Computed values

Compound, Space group, Case, Method, Result
Sc2Al3Ge2, C2/m, "(100) surface, 9.6 Å film", DFT-PBEsol, surface energy γ 1.33 J/m^2
Sr₂Cu₄GeAs₃, No. 115, "v_{Sr}× defect, 30-atom supercell", DFT-HSE06, average DOS within approximately ±0.4 eV of the Fermi level 0.291 states/eV per atom